Simulation summary

| Formula | Space group | System | Theory | Remark | Result |
|---|---|---|---|---|---|
| Ru | No. 194 | Pd at an Ru lattice site, (0001)⟨11-20⟩ edge dislocation,, b = 1/3⟨11-20⟩, ξ ∥ ⟨1-100⟩, gliding on (0001), periodic images of the defect 9.3 Å apart along the line | RPBE on PBEsol geometries | the same calculation in r2SCAN missed its lab check in other metals | segregation energy to the dislocation, sign chosen so that positive means attraction 0.83 eV |
| 4H-SiC | P63mc | Mg on Si's site next to Ti on Si's site, 4H polytype, charge -1, spin 1/2, on the quasi-cubic site of Si and the quasi-cubic site of Si, about C1 symmetry, nucleus: C with 3 Si at 1.85 to 1.87 Å and 1 Mg at 2.18 Å, with the most spin | DD-PBE0 on HSE06 geometries | - | isotropic ¹³C hyperfine coupling constant 39.8 MHz; anisotropic ¹³C HFC A_aniso (A∥ = A_iso + 2A_aniso) 48.4 MHz; spin density integrated over the atom's Voronoi cell 0.509 electrons |
| ZrS2 under SnSSe (S-Sn-Se from the bottom), AbC BaC-stacked bilayer | - | stacking listed bottom to top, anions in uppercase, layers strained to a common in-plane lattice constant | LDA | not checked against measurements | calculated E_g 0.62 eV |
| Al | No. 225 | Sn randomly substituted for Al, 12.0 defects per 100 lattice sites, static lattice, directionally averaged | PBEsol + Kubo-Greenwood | - | residual resistivity ρ_0 3.5 μΩ-cm; concentration-normalised residual resistivity of the defects 0.29 μΩ cm per % of sites |
| m-ZrO2 | - | Nb_Zr–Va_O complex, charge -1, spin 1, on the O site with 4 Zr at a mean 2.21 Å, about C1 symmetry, nucleus: O with 2 Zr at 2.01 to 2.09 Å and 1 Nb at 2.14 Å, 2.14 Å from the atom with the most spin | r2SCAN on HSE06 geometries | in a test radical the isotropic part was over 25% off the all-electron value | isotropic hyperfine interaction with the oxygen-17 nucleus -1.37 MHz; electron–nuclear dipolar coupling constant T for ¹⁷O (A∥ = A_iso + 2T) -1.38 MHz |
| one Mn atom adsorbed on (2×1)-O/Mo(110) with 1/2 ML O at 3-fold hollow sites | - | with any surface reaction taken into account | RPBE | the same calculation in r2SCAN+rVV10 missed its lab check; it reacts with the surface, and a lower structure may well be missing | energy released on adsorbing a free atom from vacuum (positive if exothermic) 2.06 eV |
| non-defective Ga–O bond near the interface of amorphous SiO2 on the β-Ga2O3(-201) surface | - | 0.0 Å into the β-Ga2O3 from interface 1, total charge 0, reaction: Ga-O + HF → Ga-F + H-O | HISS | one path at one site in one model; may include a change elsewhere in the stack; not checked against measurements | energy change of the reaction (products minus reactants) 0.09 eV |
| zinc-blende GaP | No. 216 | Ge_i diffusion, path: the lowest for long-range travel, charge +2 | HSE06 | a rival form or path lies close; not checked against measurements | lowest principal component of the activation elastic dipole tensor, transition state minus the orientation average of the ground state (positive if the crystal expands) -4.1 eV; middle principal value of the elastic dipole difference between the transition state and the orientational average of the ground state, positive for expansion -1.5 eV; ΔP_max, largest principal elastic dipole of the transition state after subtracting the orientation-averaged ground-state dipole (positive for dilatation of the crystal) 10.7 eV |